Crystal  Symmetry  Case  Theory  Remark  Result
Ta2TiC3  P-3m1  neutral Ti-on-Ta antisite (site 1 of 2), 48-atom cell  PBEsol  -  electronic density of states near the Fermi level (within about 0.4 eV) 0.305 states/eV per atom
MgIrP  Pnma, #62  neutral vacancy on the P sublattice (VP), 24-atom simulation cell, with respect to the elemental phases  PBEsol  -  formation energy 1.23 eV
Co2AlSi2  P-3m1  Ga substituting for Co, 1 in 12  r2SCAN  -  electronic density of states near the Fermi level (within about 0.4 eV) 0.217 states/eV per atom
Zr$_2$TiV$_3$N$_8$  Cm, #8  -  HSE06  -  V/N 9.8 Å^3/atom
ordered Cs$_{0.2}$Rb$_{0.8}$I  R$\bar{3}$m, #166  (11$\bar{2}$0) slab, slab thickness = 10.4 Å  HSE06  -  calculated E$_g$^dir 4.368 eV
AlB2-type zirconium boride  P6/mmm, #191  Fe dopant on a Zr site (FeZr), 1 of 8 replaced  PBEsol  -  ΔE$_{sub}$ 4.17 eV
molybdic anhydride (MoO$_3$)  Pnna, #52  neutral vacancy on the O sublattice (VO) (next to 1 Mo), 32-atom cell, O-rich growth conditions  HSE06  doubtful: it includes the strain energy of another functional's geometry  formation energy 3.77 eV
Co$_4$Ni$_3$  Immm, #71  (100) slab, slab thickness = 3.6 Å  vdW-DF2  -  net magnetic moment μ 1.32 Bohr magnetons per atom
Y2Rh3Au  R-3m  Cd substituting for Au, 1 in 4  HSE06  -  electronic density of states near the Fermi level (within about 0.4 eV) 0.595 states/eV per atom
NaLi2LaP2  P-3m1  (10-10) surface, 11.1 Å film  HISS  -  surface energy 1.26 J m⁻²
SrMg$_4$Ge$_3$  P4/mmm, #123  neutral vacancy on the Ge sublattice (VGe) (5-fold site), 32-atom simulation cell, with respect to the elemental phases  r2SCAN  -  formation energy 1.89 eV
ScZr$_3$N  Pm$\bar{3}$m, #221  neutral vacancy on the Zr sublattice (VZr), 35-atom simulation cell, with respect to the elemental phases  r2SCAN+rVV10+SOC  doubtful: it includes the strain energy of another functional's geometry  formation energy 3.39 eV
V$_6$RuCo  Pm$\bar{3}$, #200  Ir dopant on a Co site (Ir$_\text{Co}$), 1 of 4 replaced  LDA  -  electronic density of states near the Fermi level (within about 0.4 eV) 0.904 states/eV per atom
Ca$_2$CrPO$_7$  Cm, #8  -  HLE17  -  maximum spin magnetic moment on a single atom 1.062 μ_B
VCrPd$_6$  P4/mmm, #123  neutral C interstitial (C$_\text{i}$), 32-atom simulation cell, with respect to the elemental phases  r2SCAN  doubtful: it includes the strain energy of another functional's geometry  formation energy 1.50 eV
W$_2$MoS$_4$Se$_2$  P$\bar{6}$m2, #187  Bi dopant on a Mo site (BiMo), 1 of 4 replaced  HSE06+D3(BJ)  doubtful: it includes the strain energy of another functional's geometry  ΔE$_{sub}$ 6.85 eV
potassium gold(III) chloride(001)  P2_1/c  d_slab = 18.1 Å  PBEsol  -  ionization potential 6.43 eV
CrFeCo$_2$  P4/mmm, #123  -  r2SCAN  doubtful  electronic density of states near the Fermi level (within about 0.4 eV) 0.617 states/eV per atom; spin polarization P close to the Fermi level -85.91 %; maximum spin magnetic moment on a single atom 3.136 μ_B
Pd$_5$Ni  C2/m, #12  -  r2SCAN+rVV10  -  net magnetic moment μ 0.46 Bohr magnetons per atom
Sr$_3$GeO  Pnma, #62  (001) slab, slab thickness = 7.1 Å  r2SCAN  doubtful: the cell's symmetry or starting geometry may have kept it from a lower structure  surface energy 0.60 J m⁻²
Rb$_2$CaThSe$_4$  P2/m, #10  neutral vacancy on the Th sublattice (VTh), supercell of 32 atoms  PBEsol  -  calculated largest energy gap near the Fermi level 2.057 eV; calculated ε(lowest unoccupied) − ε(highest occupied) 0.000 eV
Nb$_3$V$_8$Al  P3m1, #156  -  HSE06  -  electronic density of states near the Fermi level (within about 0.4 eV) 0.801 states/eV per atom
SrAl$_2$Te$_4$  P4/nbm, #125  (101) slab, slab thickness = 7.7 Å  BLYP  -  ionization potential 5.07 eV
LaSc$_5$Rh$_4$  P4/mmm, #123  -  r2SCAN  -  a 3.228 Å; cell parameter along the c axis 18.41 Å; density ρ 6.710 g/cm³; nearest-neighbor distance averaged over all atoms 2.817 Å; shortest interatomic distance 2.748 Å
TaSi2  P3112  Ag substituting for Ta, 1 in 9  r2SCAN-L  -  ΔE$_{sub}$ 3.98 eV
Y$_3$Ir$_2$RhZn$_3$  P$\bar{6}$2m, #189  -  optPBE-vdW  -  electronic density of states near the Fermi level (within about 0.4 eV) 0.497 states/eV per atom
Mg4Rh2Ag3  P-3m1  (10-10) surface, 15.4 Å film  LDA  -  electronic density of states near the Fermi level (within about 0.2 eV) 0.374 states/eV per atom
TaRuCoZn  F$\bar{4}$3m, #216  neutral antisite Ta on the Co sublattice (TaCo), supercell of 32 atoms  PBEsol  -  electronic density of states near the Fermi level (within about 0.4 eV) 0.450 states/eV per atom
Ga$_3$NPSb  Imm2, #44  (100) slab, slab thickness = 5.5 Å  r2SCAN+D3(BJ)-ATM  -  electron work function 4.59 eV
bismuth sesquioxide (Bi$_2$O$_3$)  P31c, #159  -  r2SCAN  doubtful  orientationally averaged effective hole mass (harmonic average) 1.201 m_0
gadolinium tritelluride (GdTe$_3$)  Cmcm, #63  -  HSE06+D3(BJ)  -  net magnetic moment μ 1.75 Bohr magnetons per atom
Sr$_2$InGa$_3$S$_8$  P222, #16  -  HSE06  -  calculated band gap E$_g$ 3.81 eV